DFT results

| formula | space group | case | functional | result |
|---|---|---|---|---|
| Pb2Hf2Ge11O30 | C2/m | - | r²SCAN+rVV10 | calculated density 7.44 g/cc; energy relative to the most stable decomposition products 37 meV per atom; cohesive energy 5.35 eV per atom |
| LiMg4CoF12 | P21/m | - | r²SCAN | shear modulus μ 52 GPa; E-modulus 131 GPa |
| ScO(NO3) | I4 | - | r²SCAN+rVV10 | formation energy from the elements -1.76 eV per atom |
| Bi2SiO4 | Ccce | - | r²SCAN+rVV10 | formation energy from the elements -1.81 eV per atom |
| ZnIn4Al2SiP8 | P2 | - | derived from HSE06, and from the study of doping limits (r²SCAN+rVV10, against HSE06's band edges) | separation of the n-type and p-type Fermi-level pinning energies 0.70 eV |
| CmHf6N9 | R-3 | - | HSE06 | calculated bandgap 2.58 eV |
| Y3Pd5 | Cmcm | - | r²SCAN | formation energy from the elements -0.93 eV per atom |
| KYTe2 | R-3m | - | HSE06 | calculated bandgap 1.97 eV |
| MgZnSeS | P3m1 | - | r²SCAN | shear modulus μ 23 GPa; E-modulus 62 GPa |
| TlAlF6 | R-3 | - | r²SCAN+rVV10 | bulk modulus K 43 GPa |
| vulcanite CuTe | - | - | r²SCAN+rVV10 | bulk modulus K 29 GPa |
| Li2MgSiSe4 | I-4 | - | HISS | band gap calculated with HISS 4.27 eV; calculated Eg^dir − Eg (HISS) 0.03 eV |
| InSb3O6(PO4)2 | P1 | - | r²SCAN+rVV10 | volume per atom 11.5 Å3/atom |
| ScNbFeAl3 | Cm | - | r²SCAN | calculated density 4.75 g/cc; energy relative to the most stable decomposition products 25 meV per atom; cohesive energy 4.73 eV per atom; density of states at the Fermi level 0.47 per eV per atom |
| HfW2O8 | C2/m | - | HSE06 | calculated direct gap Eg^dir 4.90 eV |
| ZrGa2Al | P4/mmm | (111) face | r²SCAN | work function Φ 4.29 eV |